Calculated properties

compound, space group, system, theory, d(Mn–O) in the lowest-energy structure found [Å]
cubic Rh, "Fm-3m, No. 225", "Mn_Rh-O_i pair, supercell with 108 lattice sites", r²SCAN, 1.81